First-principles data

Rb2GdScO4 (space group P2/m)
functional: HSE06
calculated band gap: 4.7 eV

B3 ZnO
functional: HSE06
calculated band gap: 2.4 eV
measured: band gap = 3.27 eV (zinc blende)

Na3Y4AgSe2S6 (space group R-3m)
functional: r2SCAN
volume: 23 Å³ per atom

Ti5HgPbB8 (space group P3m1)
functional: r2SCAN
density: 7.32 g/cm³
energy above competing phases: 53 meV/atom
cohesive energy: 5.94 eV/atom
states at Fermi level: 0.33 per eV per atom